First-principles data

formula	space group	system	method	result
AlCo₂Gd₂	Immm	-	DFT (r2SCAN)	intraband plasma frequency 3.49 eV; Fermi velocity v_F (rms) 3.44 ×10⁵ m/s; ρ·λ 15.9 ×10⁻¹⁶ Ω m²; minimum plasma frequency 2.63 eV; maximum plasma energy ħω_p 4.18 eV; ρλ product along the best axis 12.2 ×10⁻¹⁶ Ω m²
Na₂NpS₆Sc₂	C2/m	-	DFT (r2SCAN)	volume 23.0 Å^3/atom
S₄Sc₃Y₂	P-3m1	-	DFT (r2SCAN)	interband imaginary permittivity ε″ at 0.5 eV 121; interband imaginary permittivity ε″ at 0.75 eV 40; interband imaginary permittivity ε″ at 1 eV 18; interband imaginary permittivity ε″ at 1.25 eV 13; interband imaginary permittivity ε″ at 1.5 eV 11; interband imaginary permittivity ε″ at 2 eV 6.4
Ca₃FeMgNaO₁₄Si₄	P1	-	r2SCAN+U	volume 12.8 Å^3/atom
Eu6OsO12	R-3	189Os Mössbauer spectrum	DFT (r2SCAN)	δ(Os) relative to the ¹⁸⁹Ir source -0.99 mm/s
IrRu	Pmmn	-	DFT (r2SCAN)	average Ru Bader charge 0.19 e; average Ir Bader charge -0.19 e
CaZr2F11	Ibam	-	DFT (r2SCAN)	density 3.39 g cm⁻³
Ba5Bi3O11	Amm2	-	hybrid DFT (HSE06)	magnitude of the largest O magnetic moment within atomic spheres 0.20 μ_B
CuGe₄O₁₂Y₂	P-1	-	r2SCAN+U	Ge 4p electron count per atom (filled states) 1.0; normalized first moment of the occupied Ge 4p projected density of states about the VBM -4.21 eV; O 2p electron count per atom (filled states) 5.0; normalized first moment of the occupied O 2p projected density of states about the VBM -2.46 eV
Hf₅MgRh₆	Immm	-	DFT (r2SCAN)	electronic density of states at the Fermi level N(E_F) 0.59 per eV per atom
SrHfS3	C2/m	-	DFT (r2SCAN)	formation energy per atom -2.04 eV atom⁻¹
AuN₂Ni₆Zn	Fm-3m	-	DFT (r2SCAN)	average atomic basin volume of nickel from Bader analysis 10.1 Å3; average atomic basin volume of gold from Bader analysis 18.1 Å3; average atomic basin volume of zinc from Bader analysis 12.7 Å3; average atomic basin volume of nitrogen from Bader analysis 7.7 Å3